DFT results

a free-standing (101) film of 8 cation layers cut from polar orthorhombic (Pca21) Hf0.5Zr0.5O2, polar axis c, Hf and Zr in alternate planes, with 1 × (O replaced by 2 Cl) on each face per 37 Å² cell by PBEsol on r²SCAN+rVV10 geometries (remark: not checked against measurements; it may have no barrier to the lower form; only metastable) => vacuum level difference between the polar faces (positive minus negative) -1.62 eV